DFT results

r2SCAN+rVV10 gives the (201) surface of PtGeTe (space group P213) a specific surface energy of 1.20 J/m².

r²SCAN predicts that Zr<sub>6</sub>ON<sub>2</sub>(101) (space group Pnnm, No. 58) has a specific surface energy of 2.22 J/m².

r2SCAN+rVV10 gives CuSb<sub>2</sub>(310) (space group Fm-3m, No. 225) a specific surface energy of 0.42 J/m².

r²SCAN predicts that GaN(10-11) (space group R3m, No. 160) (remark: may be polar) has a specific surface energy of 2.39 J/m².

PBEsol gives HoCoSi(101) (space group Pnma, No. 62) (treated as non-magnetic) a specific surface energy of 1.34 J/m².

r²SCAN predicts that ZrNb<sub>9</sub>(101) (space group P4/m, No. 83) has a specific surface energy of 2.33 J/m².

r²SCAN gives the (11-21) surface of Sc4Zr2Tc3Al3 (space group P-3m1) a specific surface energy of 1.91 J/m².

r²SCAN predicts that FeN(0001) (space group P6<sub>3</sub>mc, No. 186) (remark: may be polar) has a specific surface energy of 1.70 J/m².